Simulation summary

| formula | system | functional | remark | result |
|---|---|---|---|---|
| (101) surface of α-cristobalite SiO$_{2}$ with 4.9 Q³ silanols/nm² | band of the O-H stretch of OH bonded to Hf (the higher in wavenumber of 2 such; one mode per cell) at the reacting site after the step Hf-O-H* + SiMe3(NMe2) → Hf-O-SiMe3* + HNMe2 (earlier: HfCl4 binds at O-H and loses Cl as HCl, then H2O replaces the grafted group's Cl with OH, releasing HCl (three times)), computational cell 1.6 nm² in area | PBEsol | another conformer than in r2SCAN+rVV10; the product may have lower forms | average bond length for the stretching mode 0.969 angstrom |
| clean Ru(0001) | band of the antisymmetric W-F stretch of F bonded to Ru and W (the higher in wavenumber of 2 such; one mode per cell) at the reacting site after the step WF6 → WF5* + F*, computational cell 1.0 nm² in area | rev-vdW-DF2 | the product may have lower forms | average bond length for the stretching mode 1.996 angstrom |
| β-Si3N4(0001) with 6.0 NH2 and 6.0 NH per nm² | band of the Si-N stretch of NH2 bonded to Si (mixed with the motion of the slab's own bonds; rock of NH2 bonded to Si; 8 modes per cell) at the reacting site after the step N-H* + MoCl5 → N-MoCl4* + HCl, 1.5 nm² cell | r²SCAN+rVV10 | other bonds also changed, which the equation doesn't show; the product may have lower forms | average bond length for the stretching mode 1.709 angstrom; bond-projected interatomic force constant in Cartesian coordinates 22.3 eV/Å²; fraction of the band's vibrational character from the assigned motion 63 % |